First-principles data

The (110) surface plane of MnCoNiGe in F-43m, no. 216 was studied in RPBE (remark: on (110), next to Co, Mn and Ni), where its energy of CO's fragments side by side in RPBE equals -1.19 eV.